ScTiAl2O6 (space group R3) / SevenNet-l3i5 (machine-learned potential) / formation energy: -3.03 eV/atom
zinc-blende GeSi, +0.8% isotropic strain within the (110) plane / GFN1-xTB (tight binding) / energy relative to the unstrained cell: 1.373 meV/atom / mean in-plane stress, positive in tension: 1.160 GPa
AuTlMn3O8 (gold thallium manganese oxide) (space group Cm) / PBEsol / magnetic moment: 0.64 μB/atom
Cd2HfSnO6 (cadmium hafnium tin oxide) (space group R3) / MACE-MPA-0 (machine-learned potential) (remark: without LO-TO splitting) / highest zone-center phonon: 638 cm-1